First-principles data

At the r²SCAN+rVV10 level, AgAu₂TaTe₄ in P-42m shows a shear modulus of 15 GPa and a Young's modulus of 38 GPa.
According to r²SCAN+D4, La₆GaTe₅ in P-3m1 has a shear modulus of 26 GPa and a Young's modulus of 67 GPa.
At the r²SCAN+rVV10 level, Na₃Ba₄AgTe₃SeF₄ in Cm shows a shear modulus of 21 GPa and a Young's modulus of 53 GPa.
According to r²SCAN+rVV10, Cs₂Hf₄Ta₂N₉ in C2/m has a shear modulus of 56 GPa and a Young's modulus of 145 GPa.
At the r²SCAN+rVV10 level, KLa₇Pt₂Rh₂Te₆ in P-3m1 shows a shear modulus of 22 GPa and a Young's modulus of 58 GPa.
At the DFT-r2SCAN level, Ta₂MnAl₃ in R-3m shows a shear modulus of 125 GPa and a Young's modulus of 299 GPa.
According to DFT-r2SCAN, Fe3Ga2 in C2/m has a shear modulus of 65 GPa and a Young's modulus of 165 GPa.
According to DFT-r2SCAN, Hf₉N₈Te₈ in Pmm2 has a shear modulus of 35 GPa and a Young's modulus of 82 GPa.